Compound, System, Theory, Remark, Hf 4f7/2 binding energy shift relative to the substrate peak [eV]
"fluorinated monoclinic HfO2(-111), with 18.3 F per nm²", "surface Hf atom (bonded to 3 O and 4 F, and to O of the adsorbate; 2.1 Å below the adsorbate-free surface's top heavy atom) beside intact adsorbed acetic acid, coverage 0.76 per nm²", PBEsol ΔSCF on r2SCAN+rVV10 geometries, "its lab check passed, but had no case like this; the surface is metastable, as it has a lower form; a bond of the surface opens; less sure for a transition metal in a compound", 0.99